First-principles data

Formula	System	Theory	Remark	Result
O vacancy (V_O) in an MIM stack of monoclinic HfO2(010) with TiN(001) electrodes, 3.7 more O atoms/nm²	distance to the outermost electrode plane 4.7 Å, interface 1, in HfO2 (monoclinic), coordination 3 Hf, sheet density 9.4×10¹³ cm⁻²	DFT-HSE06	one site in one model; the charge is unsure	charge state q(EF = EF,electrode) 2 e
O vacancy in a stack of amorphous HfO2 and amorphous SiO2 between TiN(001) electrodes with 1.7 more O per nm²	11.4 Å from the electrode's outer plane at interface 1 (with the amorphous HfO2) and 0.8 Å from the boundary between the oxides, in the amorphous HfO2, at a site bonded to 2 Hf + 1 Si, 8.6×10¹³ per cm²	DFT-r2SCAN	one site in one model	charge state q(EF = EF,electrode) 0.00 e; ΔN_Bader of the electrode due to the defect (positive for electrons gained) 0.00; minimum distance across the vacancy between its Si and Hf neighbors 2.94 Å